Calculated properties

Q: What does rev-vdW-DF2 give for OH adsorbed on Mo(110) precovered with 2.3 acac per nm² (1.75 nm² cell, acac: acetylacetonate) (remark: this method missed its lab check on clean surfaces; the layer rearranges into a lower form than its reference)?
A: The ΔE$_{form}$ (ref. H$_{2}$O(g) and H$_{2}$(g)) is -1.23 eV.

Q: What does PBEsol on HSE06 geometries give for the N–Sc complex ($\mathrm{N_{i}}$–$\mathrm{Sc_{Al}}$) in 2H-AlN (charge 0, spin 1/2, about Cs symmetry, nucleus: Al with 4 N at 1.81 to 1.87 Å, 1.81 Å from the atom with the most spin, mean of 2 alike)?
A: The ²⁷Al nuclear quadrupole coupling constant (NQCC) is 4.80 MHz and the Voronoi atomic spin population ρ is 0.026 electrons.

Q: What does rev-vdW-DF2 give for the reaction Ru(dmbd)(CO)3* + O* → Ru(CH3C(CH2)C(CH2)CH2)(CO)3* + OH* on Ru(10-15) (dmbd: 2,3-dimethylbutadiene) (remark: this method puts whole depositions too far uphill)?
A: The reaction energy at infinite separation of the adsorbed species is 0.17 eV.

Task: estimate the HISS result for N on O's site near the interface of Al2O3 on Al0.25Ga0.75N(0001) (1.0 Å into the amorphous Al2O3 from interface 1, the Ga face, (0001), of Al0.25Ga0.75N against Al2O3, at a site bonded to 2 Al + 1 Ga) (remark: one site in one model; a nearby site is lower; a lower state of another sort isn't counted; includes a wider rearrangement of the stack; not converged with the cell's size; the same calculation in HSE06 missed its lab check).
Answer: (+4/+3) charge transition level above the VBM of Al$_{0.25}$Ga$_{0.75}$N 0.80 eV and (+3/+2) charge transition level above the VBM of Al$_{0.25}$Ga$_{0.75}$N 1.04 eV

Q: What does PBEsol on HSE06 geometries give for Au on Si's site next to Sn on Si's site in diamond cubic Si in Fd-3m (charge +1, spin 1, about C3v symmetry, nucleus: Si with 4 Si at 2.35 to 2.36 Å, 5.94 Å from the atom with the most spin, mean of 6 alike) (remark: the ground state is unsure)?
A: The Voronoi atomic spin population ρ is 0.030 electrons.

Task: estimate the rev-vdW-DF2 result for the reaction Al(dmap)(CH3)2* → Al(CH3)2* + dmap* on Al/Cu-terminated θ-CuAl2(101) (dmap: 1-dimethylamino-2-propoxide) (remark: this method puts whole depositions too far uphill).
Answer: reaction energy at infinite separation of the adsorbed species 0.20 eV

Task: estimate the hybrid DFT (HSE06) result for Li on Ga's site next to Mg on Ga's site in wurtzite GaN in P63mc (net spin 2 μB at charge -1 and 1 μB at charge -2) (remark: the pair isn't bound at some charges; such values missed their lab check).
Answer: effective mode energy in charge state -1, one-dimensional -1/-2 configuration coordinate 35 meV, relaxation energy in charge state -2, from the equilibrium geometry of charge state -1 0.75 eV, mean number of phonons emitted (Huang–Rhys factor) on relaxing in charge state -2 from the charge -1 geometry 16, effective mode energy in charge state -2, one-dimensional -1/-2 configuration coordinate 42 meV and 0 K emission peak width (FWHM) for capture of a CBM electron by the -1 charge state 0.45 eV

Task: estimate the rev-vdW-DF2 result for the reaction Ni(EtCp)2* → Ni(EtCp)* + (EtCp)* on Ni/Si-terminated NiSi(111) precovered with 2.6 H per nm² (1.54 nm² cell) (remark: this method missed its lab check on clean surfaces' barriers; DFT didn't follow the whole path).
Answer: activation energy from the adsorbed reactant 1.41 eV

Q: What does HISS give for a Si dangling bond (backed by one Ge, one O and one Si) with added Cl near the interface of SiO2 on Si0.5Ge0.5(001) strained to Si (0.7 Å into the Si0.5Ge0.5 from interface 2) (remark: one site in one model; the site was built around H, so may be tight; a lower structure may be missing; not checked against measurements)?
A: The passivation energy referenced to molecular Cl$_{2}$ (negative = exothermic, E$_{F}$ at mid-gap of Si$_{0.5}$Ge$_{0.5}$) is -1.44 eV and the passivation energy ΔE$_{pass}$ with HCl as precursor and 1/2 H$_{2}$ as by-product (negative = exothermic), E$_{F}$ at midgap of Si$_{0.5}$Ge$_{0.5}$ is -0.42 eV.

Task: estimate the optB88-vdW//rev-vdW-DF2 result for the dissociation of adsorbed CH$_{3}$OH to adsorbed CH$_{3}$ and OH on the Ir(211) surface with CH$_{2}$CHCH$_{2}$ preadsorbed at a coverage of 1.8 nm⁻² (1.09 nm² cell) (remark: not checked against measurements).
Answer: reaction energy at infinite separation of the adsorbed species -1.03 eV

Task: estimate the B3LYP-D4/C-PCM result for Ge(OH)F$_{2}$-SiH$_{3}$(aq) (before any attack on the bond shown by the dash).
Answer: Ge–Si distance to the leaving group 2.403 Å

Q: What does HSE06 on r2SCAN geometries give for an O atom (neighbours In at 2.06 Å (which has 3 O), In at 2.15 Å (6 O), In at 2.18 Å (5 O), In at 2.23 Å (5 O); 4.28 Å from the defect) at an O vacancy holding one H (charge 0; as H on metal; the missing O was bonded to 2 In and 1 Zn; nearest metals Zn at 1.8 Å, In at 1.8 Å, In at 3.3 Å, Ga at 3.5 Å and In at 3.5 Å) in amorphous In-Ga-Zn-O (In:Ga:Zn = 4:2:3) (remark: not checked against measurements; a learned potential made the glass; it may ionize in a larger cell; this form is never the stable one in HSE06)?
A: The ¹⁷O isotropic hyperfine coupling constant is -87.0 MHz, the principal ¹⁷O hyperfine coupling constant of smallest magnitude is -75.0 MHz, the ¹⁷O HFC tensor principal value of intermediate magnitude is -75.0 MHz and the largest-magnitude principal component of the oxygen-17 hyperfine interaction is -112 MHz.

Q: What does ωB97X-D3(BJ) give for the reactant complex of the gas-phase oxidative addition Cu(hfac) + H2O → CuH(hfac)(OH) (singlet; hfac: hexafluoroacetylacetonate)?
A: The oxygen–hydrogen distance for the bond that the reaction cleaves is 0.97 Å, the bond order (Mayer) of the O–H bond broken on going from reactants to products is 0.95, the Cu–O distance (bond formed in the reaction) is 2.00 Å, the Mayer bond order of the Cu–O bond formed in the reaction is 0.39, the Cu–H distance (bond formed in the reaction) is 2.39 Å and the Mayer bond order of the Cu–H bond formed in the reaction is 0.00.

Task: estimate the HSE06 ΔSCF on r2SCAN geometries result for a Ga atom (with a share of the trapped electrons; neighbours O at 1.88 and 1.92 Å; H at 1.65 Å; nearest metal Ga at 2.52 Å; 1.15 Å from the defect) at an O vacancy holding one H (charge -1; as H on metal; the missing O was bonded to 2 Ga and 1 Zn; nearest metals Ga at 1.2 Å, Ga at 1.7 Å, Zn at 2.7 Å, Ga at 3.5 Å and Zn at 3.6 Å) in amorphous Ga-Zn mixed oxide with a molar Ga-to-Zn ratio of 1:1 (remark: not checked against measurements; a learned potential made the glass; metals trap two of the electrons; without the cell's charged background, about 0.2 eV higher per unit of positive charge).
Answer: Ga 2p core-level binding energy shift relative to the Ga average in the defect-free film -0.31 eV

Task: estimate the r2SCAN+rVV10 result for O on Te's site beside O on Te's site in the same plane in free-standing monolayer 2H-MoTe$_{2}$ (remark: such values missed their lab check).
Answer: (+/0) defect level above the top of the valence band -0.26 eV, (+/0) defect level below the bottom of the conduction band 1.43 eV, ε(+1/0) − E$_{vac}$ -5.34 eV, (0/-) defect level above the top of the valence band 1.25 eV, (0/-) defect level below the bottom of the conduction band -0.08 eV and ε(0/-1) − E$_{vac}$ -3.83 eV

Q: What does HSE06-D3(BJ)//r2SCAN+rVV10 with a CCSD(T) cluster correction give for the etch step (*N)2Si(OH)2 + H2O(g) → (*N)Si(OH)3 + *NH (H2O breaking the Si-N back bond, with a neighbouring group of the surface as the proton's relay; once the site has reacted with 1 H2O) on NH$_{2}$/NH-terminated β-Si$_{3}$N$_{4}$(10$\bar{1}$0) (4.5 NH$_{2}$/nm², 4.5 NH/nm²) (1.32 nm² cell) (remark: r2SCAN+rVV10 missed its lab check on barriers)?
A: The activation energy E$_{a}$ with respect to the adsorbed reactant state is 2.06 eV, the ΔE‡ measured from the separated reactants is 1.47 eV and the reverse barrier is 1.67 eV.